| Crystal | Space group | Case | measured | Functional | Remark | Result |
|---|---|---|---|---|---|---|
| MgZnSn4O10 | Amm2 | Ga-on-Sn substitution (site 1 of 2), 1 in every 12 substituted | - | GGA-PBE | - | substitution energy E_sub 1.34 eV |
| MgScAlO4 | R3m | - | - | GGA-PBEsol | - | a 3.242 angstrom; lattice parameter c 24.84 angstrom; density ρ 3.532 g/cm3; average nearest-neighbor distance 1.929 angstrom; mean nearest-neighbour (NN) distance of aluminum for a coordination number of 5 1.867 angstrom |
| Cd2SSe (11-20) surface | R3m | 4.2 Å thick film | - | GGA-PBEsol | - | surface energy 0.31 J/m^2 |
| LaSbTe | P4/nmm | - | - | r²SCAN | doubtful | D(E) averaged from about 0.4 eV below to about 0.4 eV above E_F 0.162 states/eV per atom |
| Al5InP3As3 | Cm | - | - | GGA-PBE | doubtful | average electron effective mass 0.34 m_0 |
| GeSi3 (11-20) surface | R3m | d_slab = 7.8 Å, hydrogen termination | - | GGA-PBE | - | slab thickness between the outermost non-H nuclei 5.902 angstrom; minimum interatomic distance excluding H atoms 2.354 angstrom |
| NiAs-type BiNi (10-10) surface | - | 14.2 Å thick film | - | GGA-PBEsol | - | average nearest-neighbor distance 2.607 angstrom; slab thickness between the outermost nuclei 12.78 angstrom; shortest interatomic contact 2.537 angstrom |
| beta-strontium disilicide (110) surface | I41/amd | 4.7 Å thick film | - | r²SCAN | - | average nearest-neighbor distance 2.609 angstrom; slab thickness between the outermost nuclei 3.383 angstrom; shortest interatomic contact 2.295 angstrom |
| BiSbTe3 | R3m | sheet, 3-layer | - | PBE+D3(BJ) | doubtful | ionization energy 4.80 eV |
| PtFeCo6 | Fm-3m | - | - | PET-OMat-S (machine-learned potential) | - | bulk modulus 181 GPa |
| sodium yttrium sulfide | R-3m | Cd-on-Na substitution, 25% Cd substitution | - | PBE0 | doubtful | net μ_spin per cell 0.000 μB; largest atomic spin magnetic moment 0.000 μB |
| In4NP2As | R3m | (11-20) surface, 8.2 Å film | - | PET-OMat-S+D3(BJ) (machine-learned potential) | - | surface energy 0.62 J/m^2 |
| TaNbN2 | P3m1 | - | - | PET-MAD-S 1.6 (machine-learned potential) | - | E_form -1.30 eV per atom |
| Ba3Mo2O7 | I4/mmm | neutral Ba vacancy defect (9-fold site), 24 atoms/cell | - | GGA-PBEsol | doubtful | D(E) averaged from about 0.4 eV below to about 0.4 eV above E_F 0.314 states/eV per atom |
| Fe6PtGe | P4/mmm | - | - | r²SCAN | - | D(E) averaged from about 0.4 eV below to about 0.4 eV above E_F 0.710 states/eV per atom; spin polarization near E_F -54.81 %; largest atomic spin magnetic moment 2.959 μB |
| GaAl2As3 (010) surface | Imm2 | 12.2 Å thick film | - | r²SCAN | - | surface energy 0.88 J/m^2 |
| CdZnSnGeO6 | R3 | - | - | GGA-PBE | - | G_VRH 40.47 GPa; isotropic Young's modulus in the Voigt–Reuss–Hill (VRH) scheme 104.8 GPa; elastic stiffness coefficient c11 256.3 GPa; elastic stiffness coefficient c12 114.8 GPa; elastic stiffness coefficient c13 41.44 GPa; elastic stiffness coefficient c33 66.03 GPa |
| Al5Sb4Bi | I-4m2 | neutral Al interstitial, 50-atom cell, from the pure elements | - | PET-OMat-S (machine-learned potential) | - | defect formation energy 1.64 eV |
| cadmium(II) oxide | Cmc21 | In-on-Cd substitution, 12.5% In doping, +1% biaxial strain in the (11-20) plane | - | GGA-PBEsol | - | a 3.585 angstrom; unit-cell parameter b 6.364 angstrom; lattice parameter c 5.742 angstrom; mean dopant–neighbour distance over the 4 closest atoms 2.101 angstrom; relative change in volume per atom -0.032 % |
| CdAl2 | Immm | - | - | GGA-PBEsol | - | lowest optical phonon frequency at Γ (imaginary shown as negative) 88.30 cm^-1 |
| BaPbZr2O6 | Amm2 | neutral O vacancy defect (6-fold site), 30-atom simulation cell, with respect to the elemental phases | - | GGA-PBE | - | defect formation energy 6.27 eV |
| wurtzite indium(III) phosphide (10-10) surface | P63mc | 3.6 Å thick film | InP (F-43m): surface energy 0.86 J/m² ((110) face, fracture surface energy) | PET-MAD-S 1.6 (machine-learned potential) | - | surface energy 0.50 J/m^2 |
| InGa2AlP4 | P-4m2 | neutral In-on-Ga antisite defect, 32 atoms/cell | - | HSE06@PBE | - | calculated max. energy gap near E_F 2.092 eV; calculated energy of the lowest unoccupied state relative to the highest occupied state 2.092 eV |
| rock salt sodium bromide (001) surface | Fm-3m | 11.8 Å thick film | surface energy 0.178 J/m² ((001) face, extrapolated to 0 K, cleavage or contact angle) | GGA-PBE | doubtful: it includes the strain energy of another functional's geometry | surface energy 0.11 J/m^2 |
| C49 titanium disilicide (001) surface | - | 7.1 Å thick film | - | GGA-PBEsol | - | average nearest-neighbor distance 2.454 angstrom; slab thickness between the outermost nuclei 5.533 angstrom; shortest interatomic contact 2.369 angstrom |
| titania (010) surface | Pnma | 3.7 Å thick film | TiO2 (rutile, P42/mnm): mean surface energy 2.2 J/m² (calorimetry) | GGA-PBE | - | surface energy 0.29 J/m^2 |
| ScZnAlO4 (11-20) surface | R3m | 8.0 Å thick film | - | LDA | - | ionization energy 6.13 eV |
| NbCoSn | I-4m2 | Pt-on-Co substitution, 1-in-8 doping, with -1.5% equibiaxial strain parallel to (001) | - | GGA-PBEsol | - | a 4.103 angstrom; lattice parameter c 6.035 angstrom; mean dopant–neighbour distance over the 8 closest atoms 2.639 angstrom; relative change in volume per atom 1.438 % |
| Hf2ZrTi3H6 | Pm | - | - | vdW-DF-cx | - | D(E) averaged from about 0.4 eV below to about 0.4 eV above E_F 0.577 states/eV per atom; ΔH_mix relative to ZrTiH2 (Pm) and HfTiH2 (Pm) 2.089 meV/atom |
| Cr2TaNbO8 | C222 | - | - | r²SCAN | - | largest atomic spin magnetic moment 2.867 μB |
| HfZrGe2O8 | I-4 | neutral Zr-on-Ge antisite defect (site 1 of 2), 24 atoms/cell | - | GGA-PBEsol | - | calculated max. energy gap near E_F 4.142 eV; calculated energy of the lowest unoccupied state relative to the highest occupied state 4.142 eV |
| Mo4SeTe7 | Pm | Al-on-Mo substitution (site 2 of 4), 25% Al substitution | - | rev-vdW-DF2 | - | mean dopant–neighbour distance over the 6 closest atoms 2.763 angstrom; relative change in volume per atom 3.412 % |